formula; space group; functional; enthalpy of formation [eV per atom]
rhombohedral Ba1 O6 Sr2 Te1; R3; HSEsol; -2.46
tetragonal Co1 Ga2 Mn1; I4/mmm; DFT-r2SCAN; -0.16
tetragonal Bi1 Lu1 Th1; I4/mmm; r²SCAN+rVV10; -0.52
Sr3IrN; Pnma; DFT-r2SCAN; -0.35
cubic Cu1 Os1 Zr2; Fm-3m; DFT-r2SCAN; -0.38
SrGa2; P6/mmm; DFT-r2SCAN; -0.60
tetragonal As3 Li4 Mn2; I4/mmm; DFT-PBE; -0.46
tetragonal Li2 Mg1 S2; P42/nmc; DFT-r2SCAN; -1.52
orthorhombic Er1 Pd1 Si1; Imm2; DFT-PBE; -0.99
monoclinic Li2 Ni2 O7 Tc2; C2/m; r²SCAN+U; -1.68
tetragonal Bi1 Cl1 O2 Sr1; I41/amd; r²SCAN+rVV10; -2.26
CsCrBr2Cl; Pbcn; r²SCAN+rVV10; -1.61
orthorhombic Ba1 Cu1 P3 Zn3; Cmc21; DFT-PBE; -0.50
tetragonal Mg1 O5 V4; I4/m; r²SCAN+U; -2.31
hexagonal Pb1 S3 Ta2; P-6m2; r²SCAN+rVV10; -1.02
tetragonal Ge1 Ni2 Zn2; I4/mmm; DFT-r2SCAN; -0.15